Computed values

According to HSE06@PBE, a nanosheet of HfS2 has an ionization energy of 7.0 eV. According to r²SCAN, RbAlSiO4 in No. 173 has a volume of 15 Å³/atom.